| Compound | Space group | System | Theory | Remark | Average electron effective mass [m₀] |
|---|---|---|---|---|---|
| orthorhombic MgSiSbAs | I212121 | - | TASK | - | 0.26 |
| orthorhombic Pb3STe2 | Immm | +1.5% biaxial strain in the (010) plane | DFT-r2SCAN | doubtful | 0.17 |
| tetragonal CdCu2O4 | I41/a | - | DFT-r2SCAN | - | 1.65 |
| tetragonal MgAg2GeS4 | I-42m | - | TASK | - | 0.24 |
| trigonal PbGe2SSe2 | P3m1 | - | DFT-HSE06 | - | 0.17 |
| monoclinic ordered MnSe0.5Te0.5 | Cm | - | MGGAC | - | 0.84 |
| β-CuCNS | P63mc | +2.25% shear strain between [0001] and [11-20] | DFT-PBEsol | - | 0.77 |
| monoclinic C5H5BO4 | P21/c | -2.4% biaxial strain in the (001) plane | vdW-DF | - | 5.01 |
| C7H4Cl2O | P21 | +1.5% biaxial strain in the (001) plane | HSE06+D3 | - | 3.64 |
| orthorhombic ZnSnO3 (zinc metastannate) | Amm2 | - | SOGGA | - | 0.22 |
| triclinic ordered NiBr0.5Cl1.5 | P-1 | P-1 order with 50% unlike pairs | r2SCAN+rVV10 | doubtful: the gap is so narrow that the bands may be inverted | 1.08 |
| monoclinic Al6AsP5 | Cm | -2% uniaxial strain along [001] | DFT-r2SCAN | - | 0.33 |
| tetragonal OCl2 | I41/amd | at 0.5 GPa | r2SCAN+D3(BJ) | - | 0.76 |
| Na2MgCl2Br2 | Cmmm | - | DFT-PBEsol | - | 0.35 |
| trigonal HgZnSSe | P3m1 | - | vdW-DF-C09 | - | 0.06 |
| tetragonal MgGeO3 (magnesium metagermanate) | P4mm | on the lattice of MgTiO3 | r2SCAN+D3(BJ) | - | 0.20 |
| trigonal BAl3P3As | P3m1 | - | DFT-r2SCAN | - | 0.20 |
| monoclinic CdLiI3 | C2/m | - | vdW-DF3-opt1 | - | 0.33 |
| tilasite (MgCaAsO4F) | - | - | DFT-r2SCAN | - | 0.49 |
| monoclinic AlGaBP3 | Cm | on the lattice of GaAlBAs3 | HSE03 | doubtful | 0.31 |
| orthorhombic C7BrF4N | Pna21 | at 2 GPa | r2SCAN+D3(BJ) | - | 2.92 |
| tetragonal MnNaKH6 | P4/nmm | - | DFT (LDA) | - | 2.30 |
| tetragonal SnZr3Sr4O12 | P4/mmm | at 2 GPa | DFT-PBEsol | - | 0.56 |
| Ag3LaGa2O6 | C2/m | +1% uniaxial strain along [100] | DFT-PBEsol | - | 0.40 |